When interstitial Au in cubic SrTiO3 (Pm-3m) is calculated with DD-RSH-CAM (remark: this charge state isn't settled), the nearest-neighbour Au–O distance, charge state +3 is 1.96 Å and the nearest-neighbour Au–O distance, charge state +1 is 2.02 Å.

We ran DD-RSH-CAM on a substitutional Au impurity at the Be site in alpha-beryllium oxide and found that its nearest-neighbour Au–O distance, charge state 0 is 2.02 Å, its displacement of Au from the lattice site in charge state 0 is 0.10 Å, its nearest-neighbour Au–O distance, charge state -1 is 2.07 Å, its displacement of Au from the lattice site in charge state -1 is 0.09 Å, its nearest-neighbour Au–Be distance, charge state -3 is 2.18 Å and its displacement of Au from the lattice site in charge state -3 is 0.12 Å.

We ran r2SCAN on Au on Y's site in rhombohedral YOF (R-3m) and found that its nearest-neighbour Au–O distance, charge state 0 is 1.94 Å, its displacement of Au from the lattice site in charge state 0 is 0.99 Å, its nearest-neighbour Au–O distance, charge state -1 is 2.04 Å, its displacement of Au from the lattice site in charge state -1 is 0.88 Å, its nearest-neighbour Au–O distance, charge state -2 is 2.03 Å and its displacement of Au from the lattice site in charge state -2 is 0.92 Å.

When interstitial Au in ferroelectric LiTaO3 (R3c) is calculated with r2SCAN (remark: this charge state isn't settled), the nearest-neighbour Au–O distance, charge state 0 is 2.17 Å.

We ran HSE06 on a substitutional Au impurity at the Ti site in tetragonal barium titanate (#99) (remark: the perfect host is probably unstable at 0 K) and found that its nearest-neighbour Au–O distance, charge state -3 is 2.23 Å and its displacement of Au from the lattice site in charge state -3 is 0.10 Å.

When a substitutional Au impurity at the Ge site in hexagonal germanium dioxide is calculated with DD-RSH-CAM, the nearest-neighbour Au–O distance, charge state +4 is 1.95 Å, the displacement of Au from the lattice site in charge state +4 is 1.70 Å, the nearest-neighbour Au–O distance, charge state +3 is 1.89 Å, the displacement of Au from the lattice site in charge state +3 is 1.37 Å, the nearest-neighbour Au–O distance, charge state +2 is 1.93 Å and the displacement of Au from the lattice site in charge state +2 is 1.01 Å.